Computed values

trigonal La2PbI2 [No. 164], Y on the La site, on 1 of 14 sublattice sites by r2SCAN+D3(BJ) → lattice constant a 4.634 Å, lattice constant c 10.87 Å, mean distance from the doped site to its 6 nearest neighbours 3.161 Å, change in volume per atom -0.941 %
monoclinic W3VS7Se [No. 6] by r2SCAN+D3(BJ) → lattice constant a 5.523 Å, lattice constant b 3.186 Å, lattice constant c 12.29 Å
γ-titanium aluminide, Hf on the Ti site, on 1 of 16 sublattice sites by DFT (r2SCAN) → lattice constant a 2.826 Å, lattice constant c 4.062 Å, mean distance from the doped site to its 12 nearest neighbours 2.876 Å, change in volume per atom 1.055 %
rhombohedral Cd2Hg2Se3Te [No. 160], Sb on the Te site, on 1 of 4 sublattice sites by DFT (r2SCAN) → lattice constant a 4.413 Å, lattice constant c 43.69 Å, mean distance from the doped site to its 4 nearest neighbours 2.749 Å, change in volume per atom -0.327 %
trigonal MgV2O4 [No. 156], Sn on the vanadium site (site 6 of 6), on 1 of 12 sublattice sites by DFT (r2SCAN) → lattice constant a 5.918 Å, lattice constant c 14.93 Å, mean distance from the doped site to its 4 nearest neighbours 2.146 Å, change in volume per atom 2.088 %
hexagonal TaNbC2 [No. 187], B on the C site (next to 3 Nb and 2 Ta), on 1 of 16 sublattice sites by DFT (r2SCAN) → lattice constant a 3.704 Å, lattice constant c 4.433 Å, mean distance from the doped site to its 5 nearest neighbours 2.207 Å, change in volume per atom 0.560 %
orthorhombic La5Pd2Al [No. 69], In on the Al site, on 1 of 4 sublattice sites by DFT (r2SCAN) → lattice constant a 11.63 Å, lattice constant b 11.63 Å, lattice constant c 13.84 Å, mean distance from the doped site to its 10 nearest neighbours 3.462 Å, change in volume per atom 0.810 %
tetragonal ZrTiAg [No. 129] by DFT (r2SCAN) → lattice constant a 3.494 Å, lattice constant c 9.395 Å, density 7.152 g/cm³, mean distance to the nearest neighbour 2.857 Å, shortest distance between two atoms 2.745 Å
rhombohedral Pb2AlTaO6 [No. 148], Zn on the Al site, on 1 of 4 sublattice sites by DFT (PBEsol) → lattice constant a 5.567 Å, lattice constant c 13.59 Å, mean distance from the doped site to its 6 nearest neighbours 2.044 Å, change in volume per atom 1.375 %
rhombohedral Te3As4 [No. 166] by r2SCAN+D3(BJ) → lattice constant a 3.979 Å, lattice constant c 39.23 Å
monoclinic In2Ga5GeP2Sb6 [No. 8], middle one of the dopant pairs by DFT (r2SCAN) → lattice constant a 12.27 Å, lattice constant b 17.16 Å, lattice constant c 10.44 Å, shortest distance between the two Ge atoms 4.971 Å
D019 WCo3 [P63/mmc], Ir substituting for W, 1 in 6 by DFT (PBEsol) → lattice constant a 5.047 Å, lattice constant c 4.044 Å, mean distance from the doped site to its 12 nearest neighbours 2.509 Å, change in volume per atom 0.011 %
orthorhombic MnCoPtNi [No. 47] by DFT (r2SCAN) → lattice constant a 3.655 Å, lattice constant b 3.746 Å, lattice constant c 3.765 Å
C15 ZrMo2 [Fd-3m], V substituting for Zr, 1 in 8 by DFT (r2SCAN) → lattice constant a 7.562 Å, mean distance from the doped site to its 16 nearest neighbours 3.146 Å, change in volume per atom -1.425 %
monoclinic InGaN2 [No. 6], Zn on the Ga site (site 2 of 3), on 1 of 6 sublattice sites by DFT (r2SCAN) → lattice constant a 5.801 Å, lattice constant b 3.358 Å, lattice constant c 8.295 Å, mean distance from the doped site to its 4 nearest neighbours 2.038 Å, change in volume per atom 0.287 %
tetragonal RaCdSbF [No. 129] by DFT (r2SCAN) → lattice constant a 4.689 Å, lattice constant c 10.02 Å